the gas-phase insertion NbI5 + SiH2 → Nb(SiH2I)I4 was studied in ωB97X-D3(BJ), where its length of the reacting Nb–I bond in the first reactant equals 2.60 Å, its Mayer bond order of the reacting Nb-I bond in the first reactant equals 1.27 and its Hirshfeld charge of Nb in the first reactant equals 0.46 e.
the transition state of the gas-phase ligand exchange NbI5 + AlH(CH3)2 → NbHI4 + Al(CH3)2I (singlet path, step 2 of 2) was studied in ωB97X-D3(BJ), where its length of the Nb–I bond that is cleaved in the reaction equals 2.94 Å, its Nb-I MBO (bond broken on reaction) equals 0.67, its length of the Al–H bond that is cleaved in the reaction equals 1.88 Å, its Al-H MBO (bond broken on reaction) equals 0.19, its Nb-H bond distance (bond that forms during the reaction) equals 1.74 Å and its niobium-hydrogen bond order from Mayer analysis for the bond that the reaction forms equals 0.69.
the gas-phase formation of Nb(NH2NH)I4 and HI from NbI5 and N2H4 by protonolysis was studied in ωB97X-D3(BJ), where its length of the reacting Nb–I bond in the first reactant equals 2.60 Å, its Mayer bond order of the reacting Nb-I bond in the first reactant equals 1.27, its Hirshfeld charge of Nb in the first reactant equals 0.46 e, its H–N bond length (reacting bond, second reactant) equals 1.02 Å and its BO_Mayer(H–N) of the reacting bond in reactant 2 equals 0.99.
Within ωB97X-D3(BJ), an intermediate of the gas-phase ligand exchange NbI5 + Al(CH3)3 → Nb(CH3)I4 + Al(CH3)2I (singlet, with both the old and the new bonds) is found to have a length of the Nb–I bond that is cleaved in the reaction of 2.87 Å, a Nb-I MBO (bond broken on reaction) of 0.76, a length of the Al–C bond that is cleaved in the reaction of 2.13 Å, an Al-C MBO (bond broken on reaction) of 0.49, a Nb-C bond distance (bond that forms during the reaction) of 2.38 Å and a niobium-carbon bond order from Mayer analysis for the bond that the reaction forms of 0.73.
the abstraction reaction NbI5 + H → NbI4 + HI in the gas phase was studied in ωB97X-D3(BJ), where its length of the reacting Nb–I bond in the first reactant equals 2.60 Å, its Mayer bond order of the reacting Nb-I bond in the first reactant equals 1.27 and its Hirshfeld charge of Nb in the first reactant equals 0.46 e.
the reactant complex of the gas-phase ligand exchange NbI5 + BH3 → NbHI4 + BH2I (singlet) was studied in ωB97X-D3(BJ), where its length of the Nb–I bond that is cleaved in the reaction equals 2.72 Å, its Nb-I MBO (bond broken on reaction) equals 1.03, its length of the B–H bond that is cleaved in the reaction equals 1.20 Å, its B-H MBO (bond broken on reaction) equals 0.97, its Nb-H bond distance (bond that forms during the reaction) equals 3.72 Å and its niobium-hydrogen bond order from Mayer analysis for the bond that the reaction forms equals 0.00.
the gas-phase adduct of NbI5 with CH3OH preceding protonolysis to Nb(CH3O)I4 and HI (in the singlet electronic state) was studied in ωB97X-D3(BJ), where its length of the Nb–I bond that is cleaved in the reaction equals 2.70 Å, its Nb-I MBO (bond broken on reaction) equals 1.14, its length of the H–O bond that is cleaved in the reaction equals 0.97 Å, its H-O MBO (bond broken on reaction) equals 0.91, its Nb-O bond distance (bond that forms during the reaction) equals 2.35 Å and its niobium-oxygen bond order from Mayer analysis for the bond that the reaction forms equals 0.29.
Within ωB97X-D3(BJ), NbI5 + BH3 → NbHI4 + BH2I (gas-phase ligand exchange) is found to have a length of the reacting Nb–I bond in the first reactant of 2.60 Å, a Mayer bond order of the reacting Nb-I bond in the first reactant of 1.27, a Hirshfeld charge of Nb in the first reactant of 0.46 e, a B–H bond length (reacting bond, second reactant) of 1.20 Å, a BO_Mayer(B–H) of the reacting bond in reactant 2 of 0.98 and a Hirshfeld partial charge on the B atom of the second reactant of 0.18 e.
the encounter complex for gas-phase conversion of NbI5 and AlH(CH3)2 into NbHI4 and Al(CH3)2I by ligand exchange (in the singlet electronic state) was studied in ωB97X-D3(BJ), where its length of the Nb–I bond that is cleaved in the reaction equals 2.73 Å, its Nb-I MBO (bond broken on reaction) equals 0.99, its length of the Al–H bond that is cleaved in the reaction equals 1.60 Å, its Al-H MBO (bond broken on reaction) equals 0.91, its Nb-H bond distance (bond that forms during the reaction) equals 3.73 Å and its niobium-hydrogen bond order from Mayer analysis for the bond that the reaction forms equals 0.02.
Within ωB97X-D3(BJ), the gas-phase ligand exchange NbCl5 + AlI3 → NbCl4I + AlClI2 is found to have a length of the new niobium–iodine bond in the first reaction product of 2.60 Å, a BO_Mayer(Nb–I) of the new bond in product 1 of 1.27 and a Nb Hirshfeld charge (first product) of 0.68 e.